Computed values

At the r2SCAN level, Sr4InGa3 (space group Pmm2) shows a density of states at the Fermi level of 0.72 per eV per atom.